Simulation summary

Compound	Symmetry	Functional	Formation enthalpy [eV per atom]
Ge3Zn5O8	Pm	GGA-PBE	-1.21